{"compound": "Pd8Sb2P", "space_group": "C2/m", "method": "r2SCAN meta-GGA", "absorption cross section per particle volume (C_abs/V) for a small sphere immersed in water, 400 to 700 nm [μm²/μm³]": 20, "absorption cross section per particle volume (C_abs/V) for a small sphere immersed in water, 700 to 1350 nm [μm²/μm³]": 5.7}
{"compound": "ScCuGe", "space_group": "Pnma", "method": "r2SCAN meta-GGA", "absorption cross section per particle volume (C_abs/V) for a small sphere immersed in water, 400 to 700 nm [μm²/μm³]": 14, "absorption cross section per particle volume (C_abs/V) for a small sphere immersed in water, 700 to 1350 nm [μm²/μm³]": 3.8}
{"compound": "Bi3In12Ag", "space_group": "P4/mmm", "method": "r2SCAN meta-GGA", "absorption cross section per particle volume (C_abs/V) for a small sphere immersed in water, 400 to 700 nm [μm²/μm³]": 7.3, "absorption cross section per particle volume (C_abs/V) for a small sphere immersed in water, 700 to 1350 nm [μm²/μm³]": 1.7}
{"compound": "Zn2RhMg3Y3", "space_group": "P-62m", "method": "r2SCAN meta-GGA", "absorption cross section per particle volume (C_abs/V) for a small sphere immersed in water, 400 to 700 nm [μm²/μm³]": 26, "absorption cross section per particle volume (C_abs/V) for a small sphere immersed in water, 700 to 1350 nm [μm²/μm³]": 6.4}
{"compound": "AgCs3Po", "space_group": "P6_3/m", "method": "r²SCAN+rVV10", "absorption cross section per particle volume (C_abs/V) for a small sphere immersed in water, 400 to 700 nm [μm²/μm³]": 8.7, "absorption cross section per particle volume (C_abs/V) for a small sphere immersed in water, 700 to 1350 nm [μm²/μm³]": 11}
{"compound": "GdAuPb", "space_group": "F-43m", "method": "r2SCAN meta-GGA", "absorption cross section per particle volume (C_abs/V) for a small sphere immersed in water, 400 to 700 nm [μm²/μm³]": 13, "absorption cross section per particle volume (C_abs/V) for a small sphere immersed in water, 700 to 1350 nm [μm²/μm³]": 2.6}
{"compound": "Ga2Ni3Y", "space_group": "P6/mmm", "method": "r2SCAN meta-GGA", "absorption cross section per particle volume (C_abs/V) for a small sphere immersed in water, 400 to 700 nm [μm²/μm³]": 20, "absorption cross section per particle volume (C_abs/V) for a small sphere immersed in water, 700 to 1350 nm [μm²/μm³]": 4.6}
{"compound": "PdTi3C", "space_group": "I4/mcm", "method": "r2SCAN meta-GGA", "absorption cross section per particle volume (C_abs/V) for a small sphere immersed in water, 400 to 700 nm [μm²/μm³]": 13, "absorption cross section per particle volume (C_abs/V) for a small sphere immersed in water, 700 to 1350 nm [μm²/μm³]": 5.2}
{"compound": "CsCl-type AlOs", "method": "r2SCAN meta-GGA", "absorption cross section per particle volume (C_abs/V) for a small sphere immersed in water, 400 to 700 nm [μm²/μm³]": 32, "absorption cross section per particle volume (C_abs/V) for a small sphere immersed in water, 700 to 1350 nm [μm²/μm³]": 1.2}
{"compound": "Ag6ZrY", "space_group": "Pmm2", "method": "r2SCAN meta-GGA", "absorption cross section per particle volume (C_abs/V) for a small sphere immersed in water, 400 to 700 nm [μm²/μm³]": 23, "absorption cross section per particle volume (C_abs/V) for a small sphere immersed in water, 700 to 1350 nm [μm²/μm³]": 6.0}
{"compound": "PbGa5Ba5", "space_group": "P-6m2", "method": "r2SCAN meta-GGA", "absorption cross section per particle volume (C_abs/V) for a small sphere immersed in water, 400 to 700 nm [μm²/μm³]": 14, "absorption cross section per particle volume (C_abs/V) for a small sphere immersed in water, 700 to 1350 nm [μm²/μm³]": 4.5}
{"compound": "ScSrGe", "space_group": "P4/nmm", "method": "r2SCAN meta-GGA", "absorption cross section per particle volume (C_abs/V) for a small sphere immersed in water, 400 to 700 nm [μm²/μm³]": 14, "absorption cross section per particle volume (C_abs/V) for a small sphere immersed in water, 700 to 1350 nm [μm²/μm³]": 3.6}
{"compound": "CeS", "space_group": "Fm-3m", "method": "r2SCAN meta-GGA", "absorption cross section per particle volume (C_abs/V) for a small sphere immersed in water, 400 to 700 nm [μm²/μm³]": 47, "absorption cross section per particle volume (C_abs/V) for a small sphere immersed in water, 700 to 1350 nm [μm²/μm³]": 12}
{"compound": "VNaSe2", "space_group": "R-3m", "method": "r2SCAN meta-GGA", "absorption cross section per particle volume (C_abs/V) for a small sphere immersed in water, 400 to 700 nm [μm²/μm³]": 7.0, "absorption cross section per particle volume (C_abs/V) for a small sphere immersed in water, 700 to 1350 nm [μm²/μm³]": 2.7}
{"compound": "V3C2", "space_group": "P2_1/m", "method": "r2SCAN meta-GGA", "absorption cross section per particle volume (C_abs/V) for a small sphere immersed in water, 400 to 700 nm [μm²/μm³]": 15, "absorption cross section per particle volume (C_abs/V) for a small sphere immersed in water, 700 to 1350 nm [μm²/μm³]": 4.5}
{"compound": "Zn3Ir4Ti", "space_group": "I4/mmm", "method": "r2SCAN meta-GGA", "absorption cross section per particle volume (C_abs/V) for a small sphere immersed in water, 400 to 700 nm [μm²/μm³]": 10, "absorption cross section per particle volume (C_abs/V) for a small sphere immersed in water, 700 to 1350 nm [μm²/μm³]": 6.2}
{"compound": "Au2Pd2Ca3Ge4", "space_group": "Immm", "method": "r2SCAN meta-GGA", "absorption cross section per particle volume (C_abs/V) for a small sphere immersed in water, 400 to 700 nm [μm²/μm³]": 25, "absorption cross section per particle volume (C_abs/V) for a small sphere immersed in water, 700 to 1350 nm [μm²/μm³]": 10}
{"compound": "Ga2Au2Y", "space_group": "I4/mmm", "method": "r2SCAN meta-GGA", "absorption cross section per particle volume (C_abs/V) for a small sphere immersed in water, 400 to 700 nm [μm²/μm³]": 23, "absorption cross section per particle volume (C_abs/V) for a small sphere immersed in water, 700 to 1350 nm [μm²/μm³]": 4.5}
{"compound": "PtNiCo", "space_group": "I4mm", "method": "r2SCAN meta-GGA", "absorption cross section per particle volume (C_abs/V) for a small sphere immersed in water, 400 to 700 nm [μm²/μm³]": 13, "absorption cross section per particle volume (C_abs/V) for a small sphere immersed in water, 700 to 1350 nm [μm²/μm³]": 3.3}
{"compound": "CdBi2Ba3O9", "space_group": "P-3m1", "method": "r2SCAN meta-GGA", "absorption cross section per particle volume (C_abs/V) for a small sphere immersed in water, 400 to 700 nm [μm²/μm³]": 6.4, "absorption cross section per particle volume (C_abs/V) for a small sphere immersed in water, 700 to 1350 nm [μm²/μm³]": 3.8}
{"compound": "Mo3Er2Si4", "space_group": "P2_1/c", "method": "r2SCAN meta-GGA", "absorption cross section per particle volume (C_abs/V) for a small sphere immersed in water, 400 to 700 nm [μm²/μm³]": 12, "absorption cross section per particle volume (C_abs/V) for a small sphere immersed in water, 700 to 1350 nm [μm²/μm³]": 4.9}
{"compound": "Ba2Pd6AlSn", "space_group": "C2/m", "method": "r2SCAN meta-GGA", "absorption cross section per particle volume (C_abs/V) for a small sphere immersed in water, 400 to 700 nm [μm²/μm³]": 19, "absorption cross section per particle volume (C_abs/V) for a small sphere immersed in water, 700 to 1350 nm [μm²/μm³]": 6.5}
{"compound": "CaRh2In9", "space_group": "P6/mmm", "method": "r2SCAN meta-GGA", "absorption cross section per particle volume (C_abs/V) for a small sphere immersed in water, 400 to 700 nm [μm²/μm³]": 12, "absorption cross section per particle volume (C_abs/V) for a small sphere immersed in water, 700 to 1350 nm [μm²/μm³]": 2.8}
{"compound": "GaHf4S8", "space_group": "R-3m", "method": "r2SCAN meta-GGA", "absorption cross section per particle volume (C_abs/V) for a small sphere immersed in water, 400 to 700 nm [μm²/μm³]": 4.4, "absorption cross section per particle volume (C_abs/V) for a small sphere immersed in water, 700 to 1350 nm [μm²/μm³]": 2.7}